Calculated properties

tungsten disulfide, S recoil, 2H phase, CN = 3 (W), 150-atom supercell, T = 0 K, r2SCAN+rVV10 lattice parameters, v₀ ∥ [-1 0.24 0.76 0.03], 38° from a bond axis, miss distance 0.9 Å to the S atom 3.0 Å ahead, single MD trajectory, 20.6 eV PKA
functional: r2SCAN molecular dynamics
time of the highest potential energy: 61.5 fs
distance of the struck atom from its site (at the highest potential energy): 3.74 Å
closest S-S approach in the cell: 1.69 Å
closest S-W approach in the cell: 1.78 Å
closest W-W approach in the cell: 2.78 Å

niobium disilicide in No. 180, Ni_Si center
functional: DFT (r2SCAN)
Bader charge of Ni: -0.43 e
magnetic moment of Ni: 0 μB
relaxation volume: 0.1 Å³
shortest Ni-Si distance: 2.45 Å
shortest Ni-Nb distance: 2.66 Å

amorphous indium-gallium oxide (1:2 In:Ga), O atom (bonded to 1 In and 2 Ga; 2.90 Å from the defect) at interstitial H (charge -1; as H on metal; nearest metals Ga at 1.5 Å, Ga at 2.8 Å, Ga at 3.0 Å, Ga at 3.3 Å and In at 3.4 Å)
functional: LAK on r2SCAN geometries
remark: such values missed their lab check; a learned potential made the glass; usually not the lowest form at this charge
quadrupole coupling C_Q of ¹⁷O: 4.58 MHz

bare Pt(111), surface Pt atom (bonded to 9 Pt, and to N of the adsorbate; 0.2 Å above the adsorbate-free surface's top heavy atom) beside intact adsorbed pyridine, coverage 0.94 per nm²
functional: r2SCAN+rVV10
shortest bond length Pt-Pt: 2.75 Å
longest bond length Pt-Pt: 2.91 Å
bond length Pt-N (to the adsorbate): 2.13 Å